Q: What does vdW-DF-cx give for TiWSe4 (P2/m) (on the lattice of HfWSe4)?
A: The density of states within about 0.2 eV of the Fermi level is 0.687 states/eV per atom.